(11-20) Hg4ZnS5 surface (R3m), 4.2 Å thin film | r2SCAN+D3(BJ) (remark: doubtful: it includes the strain energy of another functional's geometry) | surface energy: 0.31 J/m²
Ge2SbAsTe5 (P3m1) | rev-vdW-DF2 | cell length a: 4.212 angstrom | length of lattice vector c: 16.89 angstrom
CoSbS (P213) | PBEsol | calculated energy gap: 0.50 eV [observed: CoSbS (Pbca): band gap = 0.69 eV (thermal gap from high-temperature resistivity, Arrhenius fit of resistivity)]
(100) C54 TiGe2 surface (Fddd), 3.8 Å thin film | MACE-MPA-0 (machine-learned potential) | surface energy: 1.36 J/m²
ZrSiTe (P4/nmm), selenium substitutional on tellurium (SeTe), 1 of 16 replaced | r2SCAN+rVV10 (remark: doubtful: it includes the strain energy of another functional's geometry) | substitution energy E_sub: -0.85 eV
(110) WMoN2 surface (Pmm2), 7.0 Å thin film | PBEsol | density of states within about 0.2 eV of the Fermi energy: 0.598 states/eV per atom
hexagonal GeSb4Te7, neutral interstitial copper atom (Cu_i), 36-atom supercell | rev-vdW-DF2 | largest displacement of a host atom: 0.620 angstrom
(100) GeSiN2O surface (P21), 4.8 Å thin film | PBEsol | calculated Eg^dir: 2.860 eV
Pb6SSe3Te2 (Pm), neutral selenium antisite on the lead site (SePb) (site 6 of 6), 24-atom supercell | PBE | calculated energy gap between occupied and unoccupied states: 0.000 eV
Lu2TaAsO8 (Cm) | revPBE | V/N: 12.5 Å3/atom
Pd6Si2Ge (P-6) | r2SCAN | density of states within about 0.4 eV of the Fermi energy: 0.213 states/eV per atom
Si3Ge3N8 (Pm) | r2SCAN | ε(0): 8.4
(110) Sc2AlN3 surface (I4/mmm), 8.8 Å thin film | r2SCANh | calculated energy gap: 1.85 eV
MoCr2Ge6 (C222) | LDA | ΔHf: 0.01 eV per atom
ZrSn3O8 (I-42m) | mBJ | calculated energy gap: 2.97 eV
(100) TiTaSi2 surface (Immm), 5.3 Å thin film | PBEsol | surface energy: 2.23 J/m²